Calculated properties

monoclinic Co₆Pd in C2/m
functional: DFT-PBEsol
min. Pd–1NN distance: 2.514 Å
distance from palladium to the furthest atom in its first coordination sphere: 2.549 Å

monoclinic Pt₃PdGeSi₃ in Pm
functional: DFT-r2SCAN
min. Pd–1NN distance: 2.463 Å
distance from palladium to the furthest atom in its first coordination sphere: 2.998 Å

monoclinic PdAg₂Cu₃Sn₂ in Pm
functional: DFT-PBE
min. Pd–1NN distance: 2.797 Å
distance from palladium to the furthest atom in its first coordination sphere: 3.066 Å

Pt5Pd3Si8 in Pm
functional: DFT-PBEsol
min. Pd–1NN distance: 2.422 Å
distance from palladium to the furthest atom in its first coordination sphere: 2.897 Å

monoclinic Pt₂Pd₂GeSi in Cm
functional: DFT-r2SCAN
min. Pd–1NN distance: 2.424 Å
distance from palladium to the furthest atom in its first coordination sphere: 3.120 Å

Fe2CoPd2Ni3 in C2/m
functional: DFT-PBEsol
min. Pd–1NN distance: 2.536 Å
distance from palladium to the furthest atom in its first coordination sphere: 2.570 Å

monoclinic PdCu₅ in C2/m
functional: DFT-PBE
min. Pd–1NN distance: 2.609 Å
distance from palladium to the furthest atom in its first coordination sphere: 2.682 Å

monoclinic PtPdAu₂ in P2/m
functional: DFT-PBEsol
min. Pd–1NN distance: 2.809 Å
distance from palladium to the furthest atom in its first coordination sphere: 2.824 Å

monoclinic CaHfPd₄P₄ in C2/m
functional: DFT-PBE
min. Pd–1NN distance: 2.329 Å
distance from palladium to the furthest atom in its first coordination sphere: 3.052 Å

monoclinic Cu₂PdSn in P2₁/m
functional: DFT-r2SCAN
min. Pd–1NN distance: 2.708 Å
distance from palladium to the furthest atom in its first coordination sphere: 2.882 Å

monoclinic PtPd₂NiGe₄ in Pm
functional: DFT-PBE
min. Pd–1NN distance: 2.439 Å
distance from palladium to the furthest atom in its first coordination sphere: 2.996 Å

monoclinic PdNi₇ in P2/m
functional: DFT-PBEsol
min. Pd–1NN distance: 2.494 Å
distance from palladium to the furthest atom in its first coordination sphere: 2.556 Å

monoclinic PdAu₃ in C2/m
functional: DFT-PBE
min. Pd–1NN distance: 2.859 Å
distance from palladium to the furthest atom in its first coordination sphere: 2.966 Å